crystal & case & method & remark & result \\
\hline
incoming H atom adsorbed on Ru(0001) with 5.9 CH3 per nm² already on the surface & 1.02 nm² cell & r²SCAN+rVV10//rev-vdW-DF2 & the same calculation in rev-vdW-DF2 missed its lab check on clean surfaces & formation energy (against H2(g)) -0.60 eV; change in adsorption energy from the clean surface (positive if weaker) 0.13 eV \\
CHCO adsorbed on Mo(110) & - & RPBE//rev-vdW-DF2 & the same calculation in rev-vdW-DF2 missed its lab check & formation energy (against CH4(g), H2O(g) and H2(g)) 2.09 eV \\
one extra H2O molecule (intact or dissociated into two OH groups) in a-InGaZnO4 (cooling rate 270 K/ps) & at a site beside a void where it rests at charge 0 as two hydroxyls, with O bonded to Ga at 1.88 Å, In at 2.14 Å, and O bonded to Ga at 1.90 Å, In at 2.24 Å, Fermi level at the conduction band minimum, against water vapour & DD-PBE0 & a learned potential made the glass; not checked against measurements, and a related check on crystals missed; without dispersion; one site in one model; includes a lasting rearrangement of the glass & formation energy (charge 0) -1.24 eV \\